RuPt [P-6m2] by PET-OMat-S (machine-learned potential) → formation energy 0.1 eV/atom
CaGa2P2 [P63/mmc] by GGA-PBE → formation energy -0.7 eV/atom
SnSi2Ge3 [Pmn21] by PET-OMAD-S (machine-learned potential) → formation energy 0.0 eV/atom
Be2BrCl3 [Cm] by PBEsol+D3 → formation energy -1.4 eV/atom
In3AlAsP2Sb [Ima2] by GGA-PBE → formation energy -0.3 eV/atom
NaLi3H8O4Cl4 [C2/m] by SevenNet-0 (machine-learned potential) → formation energy -1.4 eV/atom
W3S4Se2 [Cm], sheet, 1 layer by optB88-vdW → formation energy -0.8 eV/atom
GdRuPdSi2 [I-4m2] by SevenNet-l3i5 (machine-learned potential) → formation energy -0.9 eV/atom
Ni2TlS2 [I4/mmm] by MACE-MPA-0 (machine-learned potential) → formation energy -0.3 eV/atom
TaWMo2Ge4Si4 [Imm2] by PET-MAD-S 1.6 (machine-learned potential) → formation energy -0.2 eV/atom
Cd4HfSnO8 [P2/m] by MACE-MPA-0 (machine-learned potential) → formation energy -1.8 eV/atom
Ni3Sb [Pmmn] by PET-OMat-S (machine-learned potential) → formation energy -0.1 eV/atom [observed: formation enthalpy -75.3 kJ/mol, or -0.195 eV/atom (δ)]
HfZrGeTiO8 [I-4] by LDA → formation energy -3.3 eV/atom
Al12As9Sb2P [Pm] by GGA-PBE → formation energy -0.4 eV/atom
In3As2P [Cmc21] by GGA-PBEsol → formation energy -0.2 eV/atom
GeSiO4 [C2221] by rSCAN (remark: doubtful: it includes the strain energy of another functional's geometry) → formation energy -2.4 eV/atom